Calculated properties

monoclinic InGaSSe2 (Cc) was studied in GGA-PBEsol (remark: doubtful), where its mean electronic relative permittivity equals 7.646 and its long-wavelength refractive index (mean over directions) equals 2.765. Within HISS, CsMg4PAs2 (P4/mmm) (at 1.5 GPa) is found to have a lowest optical phonon at the zone centre (negative if imaginary) of 49.32 cm⁻¹. Within GGA-PBEsol, InGa2Sb3 (P63mc) (remark: doubtful) is found to have a lattice thermal conductivity along the c axis at 300 K of 7.871 W/(m K). Within r²SCAN, tetragonal Mg3IrAu2 (P4/mmm) is found to have a lattice constant a of 3.159 Å, a lattice constant c of 9.929 Å, a density of 11.05 g/cm³ and a mean distance to the nearest neighbour of 2.755 Å. Within r2SCAN+SOC, L21 FeCo2Ga is found to have a density of states within about 0.2 eV of the Fermi level of 0.408 states/eV per atom, a largest spin moment on one atom of 2.926 μB and a largest orbital moment on one atom, in size of 0.041 μB. Zr2CO (R-3m) (+1% uniaxial strain along [0001], other dimensions held) was studied in HSE, where its density of states within about 0.2 eV of the Fermi level equals 0.232 states/eV per atom, its mean Fermi velocity equals 7.316 10⁵ m/s, its energy relative to the unstrained cell equals 1.308 meV/atom and its uniaxial stress, positive in tension equals 3.393 GPa. monoclinic KLa2NbO6 (C2/m) was studied in r²SCAN, where its volume equals 16 Å³/atom. tetragonal TiVGe (I4/mmm) was studied in r2SCAN+SOC (remark: doubtful: it includes the strain energy of another functional's geometry), where its formation energy equals -0.6 eV/atom. Within BEEF-vdW, rhombohedral HgSnAsSb (R3m) is found to have a density of states within about 0.2 eV of the Fermi level of 0.127 states/eV per atom. monoclinic LiYCl4 (C2/m) (+1% uniaxial strain along [010]) was studied in HSE06+D3, where its calculated smallest direct gap equals 5.378 eV, its energy relative to the unstrained cell equals 0.213 meV/atom and its uniaxial stress, positive in tension equals 0.474 GPa. Within SCAN, VTiSi (P4/nmm) (remark: doubtful: it includes the strain energy of another functional's geometry) is found to have a formation energy of -0.4 eV/atom. Within r²SCAN, cubic dimagnesium silicate (Fd-3m) is found to have a mean electronic relative permittivity of 2.901, a long-wavelength refractive index (mean over directions) of 1.703 and a birefringence (extraordinary less ordinary index) of 0.000. In experiments on Mg2SiO4 (forsterite, Pnma), the refractive index is 1.63 (at 589 nm, single value) and the size of the birefringence is 0.035 (at 589 nm, gamma minus alpha).